First-principles data

Calculations on an atomically thin sheet of Pd3P2S8 (P-3m1, trigonal) (1L nanosheet) with PET-OMAD-S (machine-learned potential) (remark: doubtful: it includes the strain energy of another functional's geometry) yield a formation energy per atom of -0.3 eV atom⁻¹.